PW91 predicts that Ti2InC MAX phase (external pressure of 9 GPa) has an average DOS within approximately ±0.2 eV of the Fermi level of 0.312 states/eV per atom.

GW (G₀W₀@PBE) predicts that CsGeI2Br [#47] (biaxially strained by +1.6% in the (001) plane) has a calculated direct band gap of 2.649 eV.

DFT (LDA) predicts that antiperovskite Mn3PdN (remark: not the ground state) has an average DOS within approximately ±0.2 eV of the Fermi level of 1.397 states/eV per atom, a spin polarization P close to the Fermi level of 24.46 % and a largest on-site spin moment of 2.078 Bohr magnetons.

DFT-PBEsol predicts that Ta2Ti3CN4 [Cm] has a volume per atom of 10.2 Å³ per atom.